Calculated properties

Compound; Symmetry; Case; Functional; Remark; Result
Ge(100)-(2×1) with two H atoms per dimer, one at each end; -; "C atom (in C4H10AlO; bonded to H, O and 2 C) of the adsorbed product of the step Ge-H* + AlMe2(OiPr) → Ge-AlMe(OiPr)* + CH4, coverage 0.78 × 10¹⁴ cm⁻²"; r2SCAN ΔSCF on r2SCAN+rVV10 geometries; "not checked against measurements; the product may have lower forms"; "C 1s XPS chemical shift vs. C bonded to H, O and 2 C in gaseous dimethylaluminium isopropoxide -1.04 eV; initial-state part of the C 1s shift (relative to C bonded to H, O and 2 C in gaseous AlMe2(OiPr)) 0.33 eV; final-state (screening) contribution to the C 1s core-level binding-energy shift relative to C bonded to H, O and 2 C in gaseous AlMe2(OiPr) -1.37 eV"
reaction Ni(iPr-dad)2(g) + SiCl4(g) + 8 H2(g) → NiSi(s) + 4 CH3CHCH2(g) + 2 C2H4(g) + 4 HCl(g) + 4 NH3(g); -; iPr-dad: 1,4-diisopropyl-1,4-diazabutadiene; rev-vdW-DF2; this method missed its lab check, putting depositions too far uphill; "reaction energy (electronic) 2.23 eV; ΔG_rxn (200 °C, each gas at 1 bar) -1.62 eV; ΔG_rxn (300 °C, each gas at 1 bar) -2.55 eV; ΔG_rxn (400 °C, each gas at 1 bar) -3.44 eV"
bilayer of PtSSe (S-Pt-Se from the bottom) sliding from AbC AcB to AbC BaC stacking; -; stacking order: bottom → top, anions: uppercase; LDA; not checked against measurements; "lattice constant (fixed at the monolayer value) 3.596 angstrom; change in electrostatic potential difference across the slab (vacuum above minus vacuum below) -245.7 mV; reversible 2D polarisation P⊥ (half the absolute change in perpendicular dipole moment per unit area) 1.088 pC/m; barrier height for sliding out of AbC BaC stacking 41.66 meV per unit cell; sliding barrier per area out of AbC BaC stacking 3.719 meV Å⁻²; barrier height for sliding out of AbC AcB stacking 25.92 meV per unit cell"
GaAs (F-43m) with Hf on 6.25% of the Ga sites (1.4×10²¹ cm⁻³); -; periodic array of neutral dopants, at the undoped r2SCAN lattice, no spin-orbit coupling; r2SCAN; not checked against measurements; "band center of the lowest majority-spin Hf d-derived CB state above the valence-band maximum 1.54 eV; lower edge of the lowest majority-spin Hf d band in the conduction band relative to the VBM 1.26 eV; upper band edge of the lowest majority-channel Hf d state in the conduction band relative to the VBM 1.74 eV; electron filling of the lowest-lying majority-spin hafnium d level within the conduction band 48 %; PDOS weight on Hf of the lowest majority-spin Hf-d conduction-band level 60 %"
orthorhombic Hf0.5Zr0.5O2 capacitor with TiN(111) electrodes and an excess of 5.6 oxygen atoms per nm²; -; "added N atom (bonded to 2 Hf at 2.01 to 2.08 Å and 2 Zr at 2.07 to 2.40 Å; 4.0 Å into the orthorhombic Hf0.5Zr0.5O2 from the electrode's outer plane that the polarization points towards) at N on O's site (4.0 Å into the orthorhombic Hf0.5Zr0.5O2 from the electrode's outer plane that the polarization points towards) in a stack"; LAK ΔSCF on r2SCAN geometries; "atoms' shifts narrowly missed their lab check; one small model of the interface; the oxide has a head-to-head domain wall"; "N 1s BE (vs. EF, calibrated to one measured line) 396.66 eV; N 1s core-level shift relative to the mean binding energy inside the defect-free electrode -0.24 eV"
zinc blende ZnSe; F-43m; Cl_Se-N_Se pair, charge 0, Cs symmetry, local vibrational mode: the highest of 4, mainly a stretch of Zn-N; r2SCAN; -; "harmonic vibrational frequency 594 1/cm; harmonic wavenumber for a supercell of 64 lattice sites with single-k-point sampling 596 1/cm; harmonic vibrational frequency with the defect's ¹⁴N replaced by ¹⁵N 576 1/cm"
CaO; Fm-3m; in tension along [111], other stresses relaxed; PBEsol; past the first instability in r2SCAN; "true tensile stress at 20% strain 38.1 GPa; true tensile stress at 22.5% strain 41.6 GPa; true tensile stress at 25% strain 44.7 GPa; true tensile stress at 27.5% strain 47.2 GPa; true tensile stress at 30% strain 49.3 GPa; true tensile stress at 32.5% strain 51.0 GPa"
tetragonal SrTiO3; I4/mcm; Ag on Ti's site, net spin 2 μB at charge -1 and 1 μB at charge -2; DD-r2SCAN; "depends on the cell's size; may include a distortion of the host itself; such values missed their lab check"; "photon energy of vertical emission on electron capture at charge -1, if radiative 0.89 eV; E_abs for electron photoemission to the conduction band from q = -2 (vertical) 2.95 eV; vertical transition energy for radiative hole capture, initial charge state -2 0.80 eV; vertical optical ionization energy, hole to the valence band, initial charge state -1 2.86 eV"
α-cristobalite SiO2(101) with 4.9 single silanols per nm²; -; band of the O-H stretch of hydrogen-bonded OH bonded to Si (one mode per cell) at the reacting site before the step O-MoCl4* + N2H4 → O-MoCl3(NHNH2)* + HCl (earlier: MoCl5 binds at O-H and loses Cl as HCl), 1.6 nm² cell; rev-vdW-DF2; such values missed their lab check in r2SCAN+rVV10; harmonic frequency 3485 1/cm
anatase TiO2; I41/amd; Co_Ti, charge +2, spin 3/2, about C1 symmetry, nucleus: Ti with 6 O at 1.86 to 2.32 Å, 3.13 Å from the atom with the most spin; r2SCAN on HSE06 geometries; a lower, rearranged state exists; spin-up minus spin-down electron count in the atom's Voronoi cell -0.017 electrons
amorphous indium gallium zinc oxide with an atomic ratio of In:Ga:Zn = 3:1:1; -; "O atom (bonded to 2 In and 1 Ga; 2.86 Å from the defect) at an O vacancy (charge +2; the missing O was bonded to 3 In and 1 Zn; nearest metals Zn at 2.1 Å, In at 2.3 Å, In at 2.4 Å, In at 2.6 Å and Ga at 3.8 Å)"; r2SCAN; "not checked against measurements; a learned potential made the glass; without the cell's charged background, about 0.2 eV higher per unit of positive charge; with the core hole its sign may differ"; "initial-state O 1s binding energy relative to the average for oxygen in the defect-free film 0.02 eV; O 1s binding energy shift in the initial-state approximation, relative to the same atom without the defect 0.21 eV"
clean Rh(111); -; ordered monolayer of the alkyne C20H38 (R-C≡CH → RCC* + ½ H2, R = octadecyl), molecular coverage 4.6 nm⁻², 2 per periodic cell; rev-vdW-DF2; not checked against measurements; "per-molecule reaction energy ΔEr (from the uncoated surface and gaseous reactant, ΔEr < 0 favorable) -3.51 eV; ΔE_rxn per unit area (vs uncoated surface + gas, negative if exothermic) -16.1 eV/nm²; work function Φ of the uncoated substrate 5.46 eV"
SiH3SiH2 surface species on the mixed Co–Si termination of CoSi(100) with cyclopentadienyl (Cp) preadsorbed at an areal density of 1.9 nm⁻²; -; 1.56 nm² of surface per periodic cell; optB88-vdW//rev-vdW-DF2; the same calculation in rev-vdW-DF2 missed its lab check on clean surfaces; E_f (vs. SiH4(g), H2(g)) -2.15 eV
hexagonal GaN; -; Ca_Ga-Ca_Ga pair, most stable geometry for each charge state; r2SCAN; "the pair may not be bound; not checked against measurements"; "(1-/2-) CTL above the VBM 0.80 eV; linear pressure coefficient of ε(-1/-2) − E_VBM 3 meV/GPa; pressure coefficient of EC − ε(-1/-2) 33 meV/GPa"
a Ga dangling bond (backed by three N) with Mg in place of the Ga near the interface of Si3N4 on the polar faces of GaN; -; 0.6 Å into the GaN from interface 1, the Ga face, (0001), of GaN against Si3N4; HSE06; one site in one model; "total spin moment in charge state 0 0.00 μ_B; shortest bond length of the Mg atom, to N, charge state 0 1.988 angstrom; q_IAO(Mg), charge state 0 1.62 e"
amorphous oxide of In and Ga in the atomic ratio 1:1; -; "In atom (bonded to 5 O; 3.61 Å from the defect) at interstitial H (charge +1; as a hydroxyl; nearest metals In at 2.7 Å, In at 2.7 Å, In at 2.8 Å, Ga at 3.0 Å and Ga at 3.4 Å)"; r2SCAN; "not checked against measurements; a learned potential made the glass; without the cell's charged background, about 0.2 eV higher per unit of positive charge; with the core hole its sign may differ"; "initial-state In 1s binding energy relative to the average for indium in the defect-free film 0.46 eV; In 1s binding energy shift in the initial-state approximation, relative to the same atom without the defect 0.09 eV"
transition structure for formation of NbHCl4 and GeH3Cl via gas-phase ligand exchange of NbCl5 with GeH4; -; singlet pathway; ωB97X-D3(BJ); -; "magnitude of the imaginary vibrational frequency 255 1/cm; Nb···Ge separation in the additional bonding contact between the reactants 3.28 angstrom; MBO(Nb–Ge) for the additional bond between reactants 1 and 2 0.20; Hirshfeld group charge Q of the atoms originating from the first reactant -0.08 e"
rutile SnO2; -; Cu_Sn, net spin moment: 3 μB for charge 0, 2 μB for charge -1; HSE06; "the spin is unsure; such values missed their lab check"; "effective mode energy in charge state 0, one-dimensional 0/-1 configuration coordinate 29 meV; E(q = -1, Req of q = 0) − E(q = -1, Req of q = -1) 1.11 eV; HR factor, q = -1, starting at the q = 0 geometry 28; effective mode energy in charge state -1, one-dimensional 0/-1 configuration coordinate 34 meV; photoluminescence linewidth at 0 K for recombination of a conduction-band electron with the defect in charge state 0 0.51 eV"
baddeleyite-type HfO2; -; v_O-v_O pair, 4-fold Hf-coordinated O site (mean distance 2.20 Å) and 3-fold Hf-coordinated O site (mean distance 2.08 Å), total magnetic moment 1 μB for q = +1 and 0 μB for q = 0; DD-r2SCAN; such barriers missed their lab check, and real ones can be far lower; "classical barrier for electron capture at charge state +1 (configuration-coordinate diagram) 0.48 eV; Marcus barrier height for electron trapping at the defect with charge +1 0.40 eV"
cubic Sc2O3; Ia-3; Ir_Sc, substitutional site 8a, coordination number 6 with O ligands, mean bond length at the site 2.12 Å; DD-RSH-CAM; "spin-orbit coupling matters here, and is left out; less sure for a partly filled d or f shell; the host's gap may be too wide"; "(0/1-) CTL above the VBM 5.61 eV; (0/1-) CTL below the CBM 1.66 eV; (1-/3-) CTL above the VBM 5.87 eV; (1-/3-) CTL below the CBM 1.40 eV; (3-/4-) CTL above the VBM 6.05 eV; (3-/4-) CTL below the CBM 1.23 eV"
aqueous-phase Si–H scission by HF2⁻ in the Si(SiH3)3-H cluster model of Si; -; 6 additional explicit water molecules, 1 M etchant, associative mechanism; PBE0-D3(BJ)/SMD//B3LYP-D4; "this method missed its lab check; the change with temperature is unreliable"; log10(k_Eyring/s⁻¹) per bond at 80 °C with 1 mol/L etchant -3.3
Si3N4(0001) (β phase, starting termination 6.0 F/nm² and 6.0 NH/nm², then N → 3 F at 1.3 sites/nm²); -; simulation cell with a 1.50 nm² cross-section parallel to the surface; HSE06//r2SCAN+rVV10; a rebuilt layer, which a real surface needn't reach; LUMO energy of the top half of the slab with respect to the vacuum level -1.24 eV
Si dangling bond backed by N_2O, with added Cl, in the interface region of Si2N2O on a Si(001) substrate; -; 3.4 Å deep in a-Si2N2O, measured from interface 2; HSE06; one site in one model; "total spin moment in charge state 0 0.00 μ_B; shortest bond length of the Cl atom, to Si, charge state 0 2.017 angstrom; q_IAO(Cl), charge state 0 -0.24 e"
hydroxylated (0001) slab of hexagonal La2O3 (OH coverage: 10.0 nm⁻²); -; "Al atom (in C2H6Al; bonded to 2 C, and to 2 O of the surface) of the adsorbed product of the step O-H* + AlMe3 → O-AlMe2* + CH4, coverage 0.83 × 10¹⁴ cm⁻²"; r2SCAN ΔSCF on r2SCAN+rVV10 geometries; "not checked against measurements; one of several forms of this termination; the surface is metastable, as it has a lower form; the product may have lower forms; a little less sure, as it converged slowly"; "Al 2p3/2 BE shift from Al bound to 3 C in gas-phase TMA -3.10 eV; final-state part of the Al 2p3/2 CLS vs. Al bonded to 3 C in gas-phase trimethylaluminum -1.26 eV"